DFT results

According to r²SCAN with HSE06 band edges, nickel substituting for titanium (Ni$_{\mathrm{Ti}}$) in cubic SrTiO$_3$ (at the chemical potential limit most favorable to the defect) (remark: further charges may be stable; The perfect crystal gains by a distortion that a defect or a carrier set off in another calculation, so it is probably unstable at 0 K, and these numbers are for the undistorted form) has a formation energy with the Fermi level at midgap of 0.25 eV.
At the r²SCAN with HSE06 band edges level, a silicon-on-tin antisite defect (Si$_{\mathrm{Sn}}$) in hexagonal SrSnSi$_3$O$_9$ (#188) (at the chemical potential limit most favorable to the defect) shows a formation energy with the Fermi level at midgap of 1.02 eV.
According to r²SCAN with HSE06 band edges, Al on Si's site in BaY4Si5O17 (P21/m) (site 2e at 0.06 0.25 0.78, in the growth that favours it most) (remark: further charges may be stable) has a formation energy with the Fermi level at midgap of -0.30 eV.
According to r²SCAN with HSE06 band edges, F on Se's site in Zn8TeSe7 (F-43m) (site 24g at 0.5 0.25 0.25, in the growth that favours it most) has a formation energy with the Fermi level at midgap of 0.92 eV.
According to r²SCAN+rVV10 with HSE06 band edges, indium substituting for cadmium (In$_{\mathrm{Cd}}$) in tetragonal ordered Mg$_{0.5}$Cd$_{0.5}$GeAs$_2$ (#82) (at the chemical potential limit most favorable to the defect) has a formation energy with the Fermi level at midgap of 0.21 eV.
At the r²SCAN with HSE06 band edges level, fluorine substituting for oxygen (F$_{\mathrm{O}}$) in cubic Ba$_2$SrSeO$_6$ (#225) (at the chemical potential limit most favorable to the defect) shows a formation energy with the Fermi level at midgap of 1.50 eV.
According to r²SCAN with HSE06 band edges, a strontium-site vacancy (V$_{\mathrm{Sr}}$) in orthorhombic ordered Sr$_{0.5}$Ca$_{0.5}$CO$_3$ (#26) (at the chemical potential limit most favorable to the defect) (remark: further charges may be stable) has a formation energy with the Fermi level at midgap of -0.16 eV.
At the r²SCAN+rVV10 with HSE06 band edges level, Nb vacancy in Nb2SiTe4 (P21/c) (site 4e at 0.35 0.71 0.25, in the growth that favours it most) shows a formation energy with the Fermi level at midgap of 1.25 eV.